Q: What does r2SCAN give for Ga2AlPAs2 (space group I-4m2)?
A: The average volume per atom is 21.9 Å³/atom.

Task: estimate the PET-OMat-S (machine-learned potential) result for In6BP4As3 (space group R3m).
Answer: shear modulus (VRH average) 27.75 GPa, modulus of elasticity (Hill average) 71.76 GPa, elastic stiffness coefficient c11 92.08 GPa, elastic stiffness coefficient c12 42.35 GPa, elastic stiffness coefficient c13 32.56 GPa and elastic stiffness coefficient c33 123.3 GPa

Q: What does PET-OMat-S (machine-learned potential) give for RuIrNiAl3 (space group P3m1)?
A: The average volume per atom is 13.1 Å³/atom.

Task: estimate the r2SCAN+rVV10 result for CoCu7 (space group Fmmm).
Answer: N(E) within ~0.4 eV of E_F 0.360 states/eV per atom and maximum spin magnetic moment on a single atom 1.893 Bohr magnetons